Ti₂Ni₂PtCuAl₂ (space group No. 115)
functional: r2SCAN
wavelength at the reflectance minimum: 650 nm
R at the reflectance dip: 41 %

strontium germanide Sr₂Ge₃ (space group No. 63)
functional: r2SCAN
wavelength at the reflectance minimum: 520 nm
R at the reflectance dip: 34 %

SrCo₂Ga intermetallic (space group No. 194)
functional: r2SCAN
wavelength at the reflectance minimum: 580 nm
R at the reflectance dip: 44 %

Ba₂In₇Ga intermetallic (space group No. 115)
functional: r2SCAN
wavelength at the reflectance minimum: 670 nm
R at the reflectance dip: 58 %

BaCu₂Zn₃ intermetallic (space group No. 191)
functional: r2SCAN
wavelength at the reflectance minimum: 550 nm
R at the reflectance dip: 63 %

Sr2RhAuAl4 (space group Amm2)
functional: r2SCAN
wavelength at the reflectance minimum: 510 nm
R at the reflectance dip: 38 %

gold tin sulfide AuSn₂S (space group No. 166)
functional: r2SCAN
wavelength at the reflectance minimum: 560 nm
R at the reflectance dip: 63 %

TiIr₄Zn₂Sn intermetallic (space group No. 123)
functional: r2SCAN
wavelength at the reflectance minimum: 410 nm
R at the reflectance dip: 50 %